Computed values

## La₃ZnN₃ [P4/mmm, no. 123]
HSE06 hybrid DFT results
calculated E_g: 0.00 eV

## SrMg3GeN4 [I41/a]
HSE06 hybrid DFT results
calculated E_g: 3.42 eV

## Cs₃Mn₂I₈ [R3̄m, no. 166]
HSE06 hybrid DFT results
calculated E_g: 0.00 eV

## EuReH9 [P63/mmc]
HSE06 hybrid DFT results
calculated E_g: 2.45 eV

## Cu(NH₃)₂Cl₂ [Cmcm, no. 63]
HSE06 hybrid DFT results
calculated E_g: 3.34 eV

## Rb₅IBr₄ [Immm, no. 71]
HSE06 hybrid DFT results
calculated E_g: 5.01 eV

## C₂₂H₂₀N₆O₁₀Zn [P1̄, no. 2]
r2SCAN+rVV10 results
calculated E_g: 2.24 eV

## Sr3LaFe4O12 [Im-3m]
HSE06 hybrid DFT results
calculated E_g: 0.00 eV